Simulation summary

DFT (r2SCAN) predicts that Li4V4Os4Sn3Pb [P-43m] has an average volume per atom of 15.0 Å^3/atom.